Computed values

Task: estimate the DFT (LDA) result for Pt4GeV [P-6m2] (biaxially strained by +2.4% in the (0001) plane, cell otherwise fixed).
Answer: density of states within about 0.2 eV of the Fermi level 0.957 states/eV per atom, spin polarisation near the Fermi level 33.10 % and largest spin moment on one atom 1.091 μB

Q: What does DFT-PBE give for WAl4 [I4/m] (+1.2% isotropic strain within the (100) plane) (remark: doubtful: the cells may differ in a second way, such as a distortion that only some of them made, so their differences needn't come from the stated change)?
A: The density of states within about 0.2 eV of the Fermi level is 0.444 states/eV per atom, the energy relative to the unstrained cell is -0.808 meV/atom and the mean in-plane stress, positive in tension is 0.044 GPa.

Q: What does vdW-DF-C09 give for CdAg [Pm-3m]?
A: The density of states within about 0.2 eV of the Fermi level is 0.246 states/eV per atom, the mean Fermi velocity is 14.85 10⁵ m/s, the shear modulus (Hill average) is 27.44 GPa, the Young's modulus (Hill average) is 75.58 GPa, the elastic constant C11 is 109.9 GPa and the elastic constant C12 is 99.07 GPa.

Q: What does vdW-DF2 give for W2SbP2 [P6_3/mmc]?
A: The density of states within about 0.2 eV of the Fermi level is 0.707 states/eV per atom.

Task: estimate the rev-vdW-DF2 result for InPbTe [R-3m] (external pressure of 6 GPa).
Answer: density of states within about 0.2 eV of the Fermi level 0.370 states/eV per atom

Task: estimate the DFT-PBEsol result for AuLi3 [P4/mmm] (remark: doubtful).
Answer: density of states within about 0.2 eV of the Fermi level 0.338 states/eV per atom and mean Fermi velocity 8.287 10⁵ m/s

Q: What does PBE+SOC give for NaAu4Bi2 [R-3m]?
A: The density of states within about 0.2 eV of the Fermi level is 0.323 states/eV per atom.

In the lab, Cr (Im-3m) shows a shear modulus of 115 GPa (bcc, polycrystal), a Young's modulus of 268 GPa, a C11 of 346 GPa (single crystal) and a C12 of 67.8 GPa (single crystal, 293 K).
Task: estimate the DFT-PBEsol result for bcc elemental chromium.
Answer: density of states within about 0.2 eV of the Fermi level 0.687 states/eV per atom, mean Fermi velocity 5.403 10⁵ m/s, shear modulus (Hill average) 130.0 GPa, Young's modulus (Hill average) 338.4 GPa, elastic constant C11 534.0 GPa and elastic constant C12 159.1 GPa